DFT results

* Sc$_2$PtSi (Amm2): r²SCAN, for its lowest face surface energy γ 1.17 J m-2, workfunction ϕ 3.35 eV
* Mn$_2$SiO$_4$ (Pnma): r²SCAN, for its lowest face surface energy γ 0.77 J m-2, E$_{vac}$ − E$_{VBM}$ for this surface 4.16 eV
* Ti$_4$GeSi$_7$ (P-1): r²SCAN, for its lowest face surface energy γ 1.57 J m-2, workfunction ϕ 4.48 eV
* Zr3GeTe3 (R3m): r²SCAN+rVV10, for its lowest face surface energy γ 0.21 J m-2, workfunction ϕ 4.96 eV
* Nb$_4$GaC$_3$ (P6$_3$/mmc): r²SCAN, for its lowest face surface energy γ 2.21 J m-2, workfunction ϕ 3.82 eV
* Ni$_4$Sb$_3$Te$_5$ (R3): r²SCAN+rVV10, for its lowest face surface energy γ 0.62 J m-2, workfunction ϕ 4.67 eV
* CdIn2GeAs4 (I-42m): r²SCAN+rVV10, for its lowest face surface energy γ 0.70 J m-2, E$_{vac}$ − E$_{VBM}$ for this surface 5.08 eV
* Zr7N8 (P-1): r²SCAN, for its lowest face surface energy γ 1.42 J m-2, workfunction ϕ 2.30 eV
* LaNi$_{12}$B$_6$ (Cmc2$_1$): r²SCAN, for its lowest face surface energy γ 2.18 J m-2, workfunction ϕ 4.13 eV
* GdPb$_3$ (Pm-3m): r²SCAN, for its lowest face surface energy γ 0.43 J m-2, workfunction ϕ 3.71 eV
* ScCrTeO$_6$ (P-31c): r²SCAN+U, for its lowest face surface energy γ 1.24 J m-2, E$_{vac}$ − E$_{VBM}$ for this surface 7.15 eV
* Sc4Mg3 (I4/mmm): r²SCAN+rVV10, for its lowest face surface energy γ 0.85 J m-2, workfunction ϕ 3.17 eV
* D03 Fe3Co (Fm-3m): r²SCAN, for its lowest face surface energy γ 2.60 J m-2, workfunction ϕ 4.88 eV
* LaCoGe (P4/nmm): r²SCAN, for its lowest face surface energy γ 0.43 J m-2, workfunction ϕ 2.00 eV
* orthorhombic DyCrO$_3$: r²SCAN+rVV10, for its lowest face (remark: 4f levels left out) surface energy γ 2.00 J m-2, E$_{vac}$ − E$_{VBM}$ for this surface 5.11 eV
* stannite Cu$_2$ZnSiTe$_4$: r²SCAN+rVV10, for its lowest face surface energy γ 0.52 J m-2, E$_{vac}$ − E$_{VBM}$ for this surface 4.68 eV